r2SCAN with HSE06 band edges run on NiAl on GaN(000-1) (remark: this method failed its lab check) finished: n-type Schottky barrier height = 0.38 eV, p-type Schottky barrier height = 2.77 eV
r2SCAN+rVV10 with HSE06 band edges run on Im-3m Ta(110) on F-43m YNiSb(110) (remark: this method failed a lab check: a barrier's change between two metals on one substrate) finished: n-type Schottky barrier height = 0.00 eV, p-type Schottky barrier height = 0.41 eV
r2SCAN with HSE06 band edges run on Nb in contact with Si(111) finished: n-type Schottky barrier height = 0.41 eV, p-type Schottky barrier height = 0.70 eV [experimental value: Nb on Si: Schottky barrier for electrons = 0.58 eV (1e+16 carriers per cm³, n-type, no sputter cleaning before Nb deposition), Schottky barrier for holes = 0.41 eV (p-type Si)]
r2SCAN+rVV10 with HSE06 band edges run on CoAl2O4(100) covered by TaN(10-10) (P-6m2) (remark: this method failed a lab check: a barrier's change between two metals on one substrate) finished: n-type Schottky barrier height = 1.38 eV, p-type Schottky barrier height = 3.71 eV
r2SCAN+rVV10 with HSE06 band edges run on Pr2O2Se(0001) covered by W2C(101) (remark: this method failed a lab check: a barrier's change between two metals on one substrate; 4f levels left out) finished: n-type Schottky barrier height = 0.95 eV, p-type Schottky barrier height = 2.05 eV
r2SCAN with HSE06 band edges run on LaIr2 in contact with Si(001) (remark: this method failed its lab check) finished: n-type Schottky barrier height = 0.49 eV, p-type Schottky barrier height = 0.63 eV
r2SCAN with hybrid band edges run on a-Ga2O3/AlGaAs2 insulator-semiconductor interface (remark: a learned potential made the glass; this method failed its lab check) finished: conduction band offset (CBO, the insulator relative to the semiconductor) = -0.785 eV, valence band offset (VBO, hole barrier) = 3.735 eV
r2SCAN with HSE06 band edges run on HfSi in contact with Ga2AsSb(110) (remark: this method failed a lab check: a barrier's change between two contacts on one III–V crystal; this method failed a lab check: a barrier's change between two nitrides or other such compounds on Si or Ge) finished: n-type Schottky barrier height = 0.03 eV, p-type Schottky barrier height = 0.38 eV